r2SCAN meta-GGA gives substitutional Zn solute on the Pt site at a coherent (111) twin boundary in platinum (Pt) [Fm-3m] (remark: not checked against measurements) a ΔE_seg (site adjacent to the fault plane, nearest position, negative = segregation favored) of 0.031 eV and a minimum segregation energy among sites near the fault, negative if attractive of -0.017 eV.

r2SCAN meta-GGA gives zirconium on the molybdenum sublattice at the (110) stacking fault in moly disilicide (MoSi2) [I4/mmm] (R = 1/4[1-11]) (remark: not checked against measurements) a ΔE_seg (site adjacent to the fault plane, nearest position, negative = segregation favored) of -0.212 eV and a minimum segregation energy among sites near the fault, negative if attractive of -0.260 eV.